First-principles data

Formula & Case & Method & Remark & Result \\
\hline
NH$_2$/NH-terminated amorphous Si$_3$N$_4$ (4.3 NH$_2$/nm², 4.3 NH/nm²) & bis(cyclopentadienyl)dimethylhafnium adsorbed on a full inhibitor layer of acetic acid (bound by AcOH + NH2* → C2H3O2* + NH3; 4.3 per nm²), 1.16 nm² cell, gas at 10 Pa & transition-state theory on ωB97M-V//r²SCAN+rVV10 & not checked against measurements; one patch of a glass that a learned potential made; the slab has a lower form; with estimated vibrations & log10 of the equilibrium fractional coverage by the intact molecule, ignoring reactions (250 °C) -5.2 \\
clean W(110) & tricarbonyl(trimethylenemethane)ruthenium adsorbed on a full inhibitor layer of trimethoxy(propyl)silane (bound by Si(nPr)(OMe)3 → SiC5H13O2* + CH2O* + ½ H2; 2.0 per nm²), less one molecule per cell,, 1.48 nm² cell, gas at 10 Pa & transition-state theory on optB88-vdW//r²SCAN+rVV10 & not checked against measurements; the adsorbed molecule has taken so much charge that it has all but reacted; the reference layer relaxed to a lower form; with estimated vibrations & log10 of the equilibrium fractional coverage by the intact molecule, ignoring reactions (250 °C) 0.0 \\
bare cubic TaN(100), distorted & bis(2,4-dimethylpentadienyl)ruthenium adsorbed, 1.54 nm² cell, gas at 10 Pa & transition-state theory on optB88-vdW//r²SCAN+rVV10 & not checked against measurements; includes a rearrangement of the surface; its electronic state is in doubt; the adsorbed molecule has a nearly broken bond; the ideal slab's distortion is peculiar to this cell & log10 of the equilibrium fractional coverage by the intact molecule, ignoring reactions (250 °C) 0.0 \\
Si(100)-(2×1) with Cl-Si-Si-Cl surface dimers (one Cl per dimer atom) & methylsilane adsorbed, 1.18 nm² cell, gas at 10 Pa & transition-state theory on rev-vdW-DF2//r²SCAN+rVV10 & not checked against measurements & log10 of the equilibrium fractional coverage by the intact molecule, ignoring reactions (250 °C) -9.2 \\
clean Ru(0001) & N,N-dimethylaniline adsorbed, 1.01 nm² cell, gas at 10 Pa & transition-state theory on r²SCAN+rVV10 & - & log10 of the equilibrium fractional coverage by the intact molecule, ignoring reactions (250 °C) 0.0 \\
m-HfO$_2$($\bar{1}$11) with surface chlorine in both bridging (6.9 nm⁻²) and terminal (2.3 nm⁻²) positions & bis(cyclopentadienyl)ruthenium adsorbed, 1.31 nm² cell, gas at 10 Pa & transition-state theory on r²SCAN+rVV10 & not checked against measurements; includes the strain of a crowded layer & log10 of the equilibrium fractional coverage by the intact molecule, ignoring reactions (250 °C) -7.9 \\
amorphous SiO2 with 4.1 OH per nm² & MoOCl4 adsorbed on a full inhibitor layer of trimethoxy(propyl)silane (bound by Si(nPr)(OMe)3 + H* → SiC5H13O2* + CH4O; 2.8 per nm²), less one molecule per cell,, 1.45 nm² cell, gas at 10 Pa & transition-state theory on r²SCAN+rVV10 & not checked against measurements; one patch of a glass that a learned potential made; the slab has a lower form; with estimated vibrations & log10 of the equilibrium fractional coverage by the intact molecule, ignoring reactions (400 °C) -5.7 \\
amorphous TiO2 with 4.1 OH per nm² & MoCl5 adsorbed on a full inhibitor layer of butylphosphonic acid (bound by BuPO3H2 + OH* → PC4H10O3* + H2O; 3.4 per nm²), 1.46 nm² cell, gas at 10 Pa & transition-state theory on optB88-vdW//r²SCAN+rVV10 & not checked against measurements; one patch of a glass that a learned potential made; with estimated vibrations & log10 of the equilibrium fractional coverage by the intact molecule, ignoring reactions (400 °C) -6.3 \\
clean Co(0001) & tetrakis(dimethylamido)hafnium adsorbed on a full inhibitor layer of acetic acid (bound by AcOH → C2H3O2* + ½ H2; 6.8 per nm²), less one molecule per cell,, 1.47 nm² cell, gas at 10 Pa & transition-state theory on r²SCAN+rVV10 & not checked against measurements; the inhibitors move aside, over an unknown barrier; with estimated vibrations & log10 of the equilibrium fractional coverage by the intact molecule, ignoring reactions (250 °C) -10.2 \\
clean Mo(110) & bis(ethylbenzene)molybdenum adsorbed on a full inhibitor layer of pyridine (bound by pyridine → C5H4N* + ½ H2; 4.6 per nm²), less one molecule per cell,, 1.54 nm² cell, gas at 10 Pa & transition-state theory on rev-vdW-DF2//r²SCAN+rVV10 & not checked against measurements; a structure isn't fully relaxed; with estimated vibrations & log10 of the equilibrium fractional coverage by the intact molecule, ignoring reactions (250 °C) -10.3 \\
a-Al$_2$O$_3$ slab with 7.2 surface OH per nm² & trichloro(cyclopentadienyl)hafnium adsorbed, 1.11 nm² cell, gas at 10 Pa & transition-state theory on ωB97M-V//r²SCAN+rVV10 & not checked against measurements; includes a surface proton's move; one patch of a glass that a learned potential made; the slab has a lower form & log10 of the equilibrium fractional coverage by the intact molecule, ignoring reactions (250 °C) 0.0 \\
TiN(111) covered by a complete O layer continuing the N sublattice, with H on one third of the O atoms & HfCl4 adsorbed on a full inhibitor layer of trimethoxy(propyl)silane (bound by Si(nPr)(OMe)3 + H* → SiC5H13O2* + CH4O; 1.8 per nm²), less one molecule per cell,, 1.62 nm² cell, gas at 10 Pa & transition-state theory on r²SCAN+rVV10 & not checked against measurements; with estimated vibrations & log10 of the equilibrium fractional coverage by the intact molecule, ignoring reactions (250 °C) 0.0 \\
amorphous MoO3 with 4.1 OH per nm² (a model of molybdenum's native oxide) & ethanol adsorbed, 1.46 nm² cell, gas at 10 Pa & transition-state theory on optB88-vdW//r²SCAN+rVV10 & not checked against measurements; one patch of a glass that a learned potential made & log10 of the equilibrium fractional coverage by the intact molecule, ignoring reactions (250 °C) -2.0 \\
bare Cu(111) & tetrakis(dimethylamido)hafnium adsorbed on a full inhibitor layer of diethyl sulfide (bound by Et2S → C4H9S* + ½ H2; 2.7 per nm²), less one molecule per cell,, 1.48 nm² cell, gas at 10 Pa & transition-state theory on rev-vdW-DF2//r²SCAN+rVV10 & not checked against measurements; with estimated vibrations & log10 of the equilibrium fractional coverage by the intact molecule, ignoring reactions (250 °C) -7.9 \\
Cu$_2$O(100) with a bridging OH density of 5.6 nm⁻², as a model of the native oxide on Cu & H2O adsorbed on a full inhibitor layer of bis(dimethylamino)dimethylsilane (bound by SiMe2(NMe2)2 + H* → SiC4H12N* + C2H7N; 1.4 per nm²), 1.43 nm² cell, gas at 10 Pa & transition-state theory on r²SCAN+rVV10 & this method missed its lab check on layers' densities and losses & log10 of the equilibrium fractional coverage by the intact molecule, ignoring reactions (250 °C) -5.7 \\